Computed values

Formula  Case  Functional  Remark  In 3d BE shift vs. mean In BE of the defect-free film [eV]
amorphous In-Ga-Zn-O (In:Ga:Zn = 3:1:1)  In atom (neighbours O at 2.05, 2.08, 2.09 and 2.22 Å; H at 2.02 Å; nearest metal Zn at 3.15 Å; 2.02 Å from the defect) at an O vacancy holding one H (charge +1; as H on metal; the missing O was bonded to 4 In; nearest metals In at 2.1 Å, In at 2.3 Å, In at 2.3 Å, In at 2.5 Å and In at 3.1 Å)  HSE06 ΔSCF on r²SCAN geometries  not checked against measurements; a learned potential made the glass; without the cell's charged background, about 0.2 eV higher per unit of positive charge  0.18